Cu2MgSiS3Te (Cm) was studied in r2SCAN meta-GGA, where its ΔH_f equals -0.70 eV/atom.